## HfRu2Sb2 [I4/mmm]
DFT-r2SCAN results
volumetric mass density: 10.50 g/cc
mean nearest-neighbour distance: 2.686 Å
lattice parameter along the a axis: 4.287 Å
cell length c: 10.74 Å
average Sb-site bond length (5 nearest neighbors): 2.561 Å

## RuRhZnSn [F-43m]
OFR2 results
ΔEf: -0.3 eV/atom

## Ba2CaTe3 [P-3m1]
PET-OMat-S (machine-learned potential) results
remark: without LO-TO splitting
maximum zone-center phonon frequency (no LO-TO splitting): 176 1/cm

## Y2S2Se [R-3m]
PET-OMAD-S+D3(BJ) (machine-learned potential) results
ω_max(Γ) of the simulation cell: 304.5 1/cm

## Ba2CdH6 [Fm-3m]
DFT-HSE06 results
remark: without LO-TO splitting
maximum zone-center phonon frequency (no LO-TO splitting): 1238 1/cm

## TiCu [Pmmm], lattice parameters set to TiIr values
PBEsol+SOC results
magnetic moment: 0.5 μ_B/atom

## ordered Cd0.8Zn0.2S0.8Se0.2 [R3m], (0001) in-plane biaxial strain of +3.6%
DFT-r2SCAN results
lattice parameter along the a axis: 4.271 Å
cell length c: 49.14 Å
volumetric mass density: 4.634 g/cc
mean nearest-neighbour distance: 2.512 Å
minimum first-shell distance around Zn: 2.334 Å
longest Zn–X distance (X = first-shell neighbor): 2.560 Å

## Mg2Hf2Ti [I4/mmm]
MACE-MPA-0 (machine-learned potential) results
lowest q = 0 optical phonon frequency ν_opt (minus sign if imaginary): 69.23 1/cm

## AsTeBr [P63mc]
rev-vdW-DF2 results
remark: doubtful
κL along the c axis at room temperature: 0.800 W/(m K)

## ordered K0.5Na0.5LiSe [P4mm], lattice parameters set to KNaLi2S2 values
DFT-PBEsol results
theoretical Eg: 2.6 eV

## TiAgAl6 [P4/mmm]
PET-OMAD-S (machine-learned potential) results
volume per atom: 16 Å³/atom

## strontium selenate [I4_1/a]
vdW-DF-cx results
theoretical Eg: 2.9 eV